According to revTPSS, Ar (space group Fm-3m) (at 4.5 GPa) has a CBM effective mass of 0.49 mₑ. Experimentally, Ar (solid, Fm-3m) at ambient pressure has an electron mass of 0.45 m_e (from Wannier series of CH3I impurity, impurity exciton spectra).

According to PET-MAD-S 1.6 (machine-learned potential), orthorhombic C2TaV2 (space group Immm) has an atomic volume of 11.3 Å3/atom.

According to HSE06+D3, trigonal Pt2S3Se3Sn (space group P3m1) ((0001) in-plane biaxial strain of -1.6%) has a calculated E_gap of 1.28 eV.

According to r2SCAN meta-GGA, CuZnAs (space group P63mc) (-4.5% biaxial strain in the (11-20) plane) has a density of states N(E) averaged over approximately EF ± 0.2 eV of 0.054 states/eV per atom, a ΔE vs. the undeformed cell of 35.20 meV per atom and an average in-plane stress (tensile positive) of -7.525 GPa.

According to DFT (PBEsol), orthorhombic Co2NiPd6 (space group Fmmm) has an atomic volume of 13.3 Å3/atom.

At the DFT (PBEsol) level, monoclinic La5Sb6Sc (space group C2/m) shows a density of states N(E) averaged over approximately EF ± 0.4 eV of 0.223 states/eV per atom.

At the DFT-LDA level, MgZr4In5 (space group P4/mmm) shows a calculated E_gap of 0.00 eV.

At the r2SCAN meta-GGA level, rhombohedral Ru7W6 (space group R-3m) shows a formation energy from the elements of 0.19 eV per atom.

At the r2SCAN meta-GGA level, tetragonal BiScZn (space group P4/nmm) shows a formation energy from the elements of -0.38 eV per atom.

According to r2SCAN meta-GGA, trigonal As2Cs5Rb (space group P3m1) has an atomic volume of 48.3 Å3/atom.

According to r2SCAN meta-GGA, rhombohedral B2O6PbSr (space group R-3) has a formation energy from the elements of -2.37 eV per atom.

According to r2SCAN meta-GGA, monoclinic Au4Mn2Pd3 (space group C2/m) (remark: not the ground state) has an average Pd-site bond length (12 nearest neighbors) of 2.829 Å.